With r2SCAN, we obtain for CdIn4As4Se [No. 160] a V/N of 28.6 Å^3/atom.
Calculations on 1T-silicon ditelluride [No. 164] ((0001) in-plane biaxial strain of +1.2%) with r2SCAN+rVV10 yield a lowest Γ-point phonon frequency excluding acoustic modes (imaginary reported as negative) of 79.45 cm^-1.